cubic TiS$_2$, hole carriers; r2SCAN + spin-orbit coupling (remark: The undoped crystal's own electrons and holes change the coefficient by 10 μV/K or more up to 10¹⁹ per cm³ at 300 K, up to 10²⁰ at 600 K and up to 10²⁰ at 900 K, and the second set's often at heavier doping and lower temperature too. Those values, of which some even have their sign reversed, hang on the gap, and on giving electrons and holes the same relaxation time. r2SCAN usually makes a gap too narrow. HSE06 gives these bands a gap of 0.23 eV); largest ratio of power factor to scattering time at 300 K with a thermopower of at least 100 μV/K in magnitude: 4.7 ×10¹⁰ W/(m K² s)
ZnSr$_2$PN (P2$_1$/m, #11), hole carriers; HSE06 + spin-orbit coupling; maximum power factor divided by relaxation time at 300 K: 9.2 ×10¹⁰ W/(m K² s); maximum power factor divided by relaxation time at 600 K: 22 ×10¹⁰ W/(m K² s); maximum power factor divided by relaxation time at 900 K: 32 ×10¹⁰ W/(m K² s)
Tl2TeBr6 (P4/mnc), electrons; r2SCAN + spin-orbit coupling; largest ratio of power factor to scattering time at 300 K with a thermopower of at least 100 μV/K in magnitude: 7.3 ×10¹⁰ W/(m K² s)
Ca3Ga2O6 (I4/mmm), holes; HSE06 + spin-orbit coupling; maximum power factor divided by relaxation time at 300 K: 5.9 ×10¹⁰ W/(m K² s); maximum power factor divided by relaxation time at 600 K: 25 ×10¹⁰ W/(m K² s); maximum power factor divided by relaxation time at 900 K: 50 ×10¹⁰ W/(m K² s)
HoBi2O4Br (P4/mmm), holes; r2SCAN + spin-orbit coupling; maximum power factor divided by relaxation time at 300 K: 14 ×10¹⁰ W/(m K² s); maximum power factor divided by relaxation time at 600 K: 39 ×10¹⁰ W/(m K² s); maximum power factor divided by relaxation time at 900 K: 58 ×10¹⁰ W/(m K² s)
MgZnS$_2$O$_8$ (P2$_1$/c, #14), hole carriers; HSE06 + spin-orbit coupling; maximum power factor divided by relaxation time at 300 K: 26 ×10¹⁰ W/(m K² s); maximum power factor divided by relaxation time at 600 K: 32 ×10¹⁰ W/(m K² s); maximum power factor divided by relaxation time at 900 K: 30 ×10¹⁰ W/(m K² s)
BaBi2O4 (R-3m), holes; HSE06 + spin-orbit coupling; maximum power factor divided by relaxation time at 300 K: 12 ×10¹⁰ W/(m K² s); maximum power factor divided by relaxation time at 600 K: 28 ×10¹⁰ W/(m K² s); maximum power factor divided by relaxation time at 900 K: 45 ×10¹⁰ W/(m K² s)
Tl2SnAs2S6 (P-3), electrons; HSE06 + spin-orbit coupling; largest ratio of power factor to scattering time at 600 K with a thermopower of at least 100 μV/K in magnitude: 6.8 ×10¹⁰ W/(m K² s)
phenacite-type MoLi$_2$O$_4$, CB electrons; r2SCAN + spin-orbit coupling (remark: The electrons are so heavy that they may hop rather than move in bands, which the calculation assumes); maximum power factor divided by relaxation time at 300 K: 1.8 ×10¹⁰ W/(m K² s); maximum power factor divided by relaxation time at 600 K: 2.0 ×10¹⁰ W/(m K² s); maximum power factor divided by relaxation time at 900 K: 1.8 ×10¹⁰ W/(m K² s)
GaAg$_2$BO$_4$ (I-4, #82), hole carriers; HSE06 + spin-orbit coupling; maximum power factor divided by relaxation time at 300 K: 29 ×10¹⁰ W/(m K² s); maximum power factor divided by relaxation time at 600 K: 35 ×10¹⁰ W/(m K² s); maximum power factor divided by relaxation time at 900 K: 35 ×10¹⁰ W/(m K² s)
strontium zinc oxide SrZn$_2$O$_3$ (Immm, #71), hole carriers; HSE06 + spin-orbit coupling; maximum power factor divided by relaxation time at 300 K: 21 ×10¹⁰ W/(m K² s); maximum power factor divided by relaxation time at 600 K: 44 ×10¹⁰ W/(m K² s); maximum power factor divided by relaxation time at 900 K: 65 ×10¹⁰ W/(m K² s)
barium tin oxide Ba$_3$SnO$_4$ (Pmn2$_1$, #31), CB electrons; r2SCAN + spin-orbit coupling; maximum power factor divided by relaxation time at 300 K: 11 ×10¹⁰ W/(m K² s); maximum power factor divided by relaxation time at 600 K: 29 ×10¹⁰ W/(m K² s); maximum power factor divided by relaxation time at 900 K: 46 ×10¹⁰ W/(m K² s)
AgCu2PS4 (Pmn21), electrons; r2SCAN + spin-orbit coupling; largest ratio of power factor to scattering time at 300 K with a thermopower of at least 100 μV/K in magnitude: 12 ×10¹⁰ W/(m K² s)
Ga$_2$Cu$_2$Te$_3$Se (C2, #5), CB electrons; HSE06 + spin-orbit coupling; maximum power factor divided by relaxation time at 300 K: 5.9 ×10¹⁰ W/(m K² s); maximum power factor divided by relaxation time at 600 K: 24 ×10¹⁰ W/(m K² s); maximum power factor divided by relaxation time at 900 K: 44 ×10¹⁰ W/(m K² s)
chromium tungsten oxide CrW$_3$O$_{12}$ (P1, #1), CB electrons; r2SCAN + spin-orbit coupling; maximum power factor divided by relaxation time at 300 K: 14 ×10¹⁰ W/(m K² s); maximum power factor divided by relaxation time at 600 K: 17 ×10¹⁰ W/(m K² s); maximum power factor divided by relaxation time at 900 K: 16 ×10¹⁰ W/(m K² s)
rubidium scandium telluride RbSc$_5$Te$_8$ (C2/m, #12), hole carriers; r2SCAN + spin-orbit coupling (remark: The undoped crystal's own electrons and holes change the coefficient by 10 μV/K or more up to 10¹⁹ per cm³ at 600 K and up to 10¹⁹ at 900 K, and the second set's often at heavier doping and lower temperature too. Those values hang on the gap, and on giving electrons and holes the same relaxation time. r2SCAN usually makes a gap too narrow. HSE06 gives these bands a gap of 0.71 eV); maximum power factor divided by relaxation time at 300 K: 4.0 ×10¹⁰ W/(m K² s); maximum power factor divided by relaxation time at 600 K: 11 ×10¹⁰ W/(m K² s); maximum power factor divided by relaxation time at 900 K: 18 ×10¹⁰ W/(m K² s)